Computed values

compound & symmetry & system & experiment & method & result \\
\hline
tungsten phosphide & P$\bar{6}$m2 & at 10 GPa & - & PBE & mean density of states in a window of roughly ±0.2 eV centred on E$_F$ 0.367 states/eV per atom; Fermi-surface average of v$_F$ 7.027 10⁵ m/s \\
ZrTa$_2$C$_3$ & P$\bar{3}$m1 & - & - & LAK & mean density of states in a window of roughly ±0.2 eV centred on E$_F$ 0.262 states/eV per atom \\
fluorite-type purple plague & - & - & - & PBEsol & mean density of states in a window of roughly ±0.2 eV centred on E$_F$ 0.303 states/eV per atom; Fermi-surface average of v$_F$ 10.98 10⁵ m/s \\
Hf$_2$ZrWC$_4$ & C2/m & - & - & r2SCAN & mean density of states in a window of roughly ±0.2 eV centred on E$_F$ 0.282 states/eV per atom \\
Ta$_3$NbC$_4$ & P4/mmm & - & - & LAK & mean density of states in a window of roughly ±0.2 eV centred on E$_F$ 0.311 states/eV per atom \\
tungsten trisulfide & Imma & biaxially strained by +2% in the (010) plane & - & PBE & mean density of states in a window of roughly ±0.2 eV centred on E$_F$ 0.580 states/eV per atom \\
Ir$_4$GeSi$_3$ & Pm & - & - & PBE & mean density of states in a window of roughly ±0.2 eV centred on E$_F$ 0.498 states/eV per atom \\
HfTi$_3$Si$_4$ & Pm & biaxially strained by +2.4% in the (001) plane & - & PBE & mean density of states in a window of roughly ±0.2 eV centred on E$_F$ 0.319 states/eV per atom; E$_{strained}$ − E$_{unstrained}$ 14.48 meV atom⁻¹; ⟨σ$_∥$⟩ (tension positive) 6.123 GPa \\
GaAlNBi & Pmm2 & - & - & PBE & mean density of states in a window of roughly ±0.2 eV centred on E$_F$ 0.402 states/eV per atom \\
NbSTe & P6$_3$mc & - & - & PBE+D3(BJ) & mean density of states in a window of roughly ±0.2 eV centred on E$_F$ 1.103 states/eV per atom \\
Ti$_2$SiGe & Pmmm & -1.5% biaxial strain in (001), no Poisson relaxation & - & PBEsol & mean density of states in a window of roughly ±0.2 eV centred on E$_F$ 0.583 states/eV per atom; E$_{strained}$ − E$_{unstrained}$ 9.049 meV atom⁻¹; ⟨σ$_∥$⟩ (tension positive) -5.856 GPa \\
AgCuAl$_2$ & Fm$\bar{3}$m & - & - & SCAN & mean density of states in a window of roughly ±0.2 eV centred on E$_F$ 0.373 states/eV per atom; Fermi-surface average of v$_F$ 9.244 10⁵ m/s \\
Ta$_2$AsP & Imm2 & - & - & WC & mean density of states in a window of roughly ±0.2 eV centred on E$_F$ 0.138 states/eV per atom \\
Ti5C2N3 & C2/m & - & - & r2SCAN & mean density of states in a window of roughly ±0.2 eV centred on E$_F$ 0.334 states/eV per atom \\
LuYNi$_4$Si$_4$ & C2/m & biaxially strained by +1.5% in the (001) plane & - & WC & mean density of states in a window of roughly ±0.2 eV centred on E$_F$ 0.628 states/eV per atom \\
CoFe & R$\bar{3}$m & - & CoFe (CuZn type, Pm-3m): ordered moment = 3 μB (for Fe, ordered state) & PBE & mean density of states in a window of roughly ±0.2 eV centred on E$_F$ 1.087 states/eV per atom; Fermi-surface average of v$_F$ 2.943 10⁵ m/s; spin polarisation of the electronic states near the Fermi level -51.59 %; highest spin magnetic moment among all atomic sites 2.439 μ_B \\